We ran MVS on ordered SrCaSi0.5Ge0.5 (Imma, #74) (-3% biaxial strain parallel to (001)) and found that its calculated bandgap is 0.66 eV. We ran vdW-DF-cx on Ga3Rh4Zr (R-3m, #166) (+2% biaxial strain parallel to (0001)) and found that its calculated bandgap is 0.00 eV.